SrTaNO2 (Pmc21, no. 26) (-2% uniaxial strain along [010]) was studied in r2SCAN meta-GGA, where its onset of strong absorption (10 per μm) equals 3.105 eV, its reflectance at 589 nm equals 22.43 %, its refractive index at 589 nm equals 2.789, its extinction coefficient at 589 nm equals 0.156, its refractive index at 193 nm equals 2.000 and its extinction coefficient at 193 nm equals 1.271.

Ca2Pd2InSn3 (Cm, no. 8) was studied in r2SCAN meta-GGA, where its density equals 6.884 g/cm³, its mean distance to the nearest neighbour equals 2.845 Å, its lattice constant a equals 11.02 Å, its lattice constant b equals 4.504 Å, its lattice constant c equals 7.428 Å and its β of the conventional cell equals 90.71 °.

Within PBEsol+SOC, TiSi (P213, no. 198) is found to have a density of states within about 0.2 eV of the Fermi level of 0.956 states/eV per atom.

YLuLa2O6 (P-3m1, no. 164) was studied in SG4, where its lowest optical phonon at the zone centre (negative if imaginary) equals -50.36 cm⁻¹, its mean electronic relative permittivity equals 4.457, its onset of strong absorption (10 per μm) equals 4.348 eV, its reflectance at 589 nm equals 15.03 %, its refractive index at 589 nm equals 2.266 and its extinction coefficient at 589 nm equals 0.005.

Ba2MgAgAl4 (C2/m) (+1.6% uniaxial strain along [010], other dimensions held) was studied in r2SCAN meta-GGA (remark: doubtful: the k-mesh, or the interpolation on it, may be too coarse), where its shortest distance from Ag to its first shell of neighbours equals 2.658 Å and its longest distance from Ag to its first shell of neighbours equals 2.696 Å.

Al2B3N5 (I-4m2, no. 119) was studied in SCAN+rVV10, where its volume equals 7.5 Å³/atom.

Within DD-r²SCANH+SOC, Sc3Ga2Al2N7 (R3m) is found to have a calculated smallest direct gap of 2.637 eV.

Zr4C3 (R-3m, no. 166) was studied in r²SCAN+rVV10, where its volume equals 14.9 Å³/atom.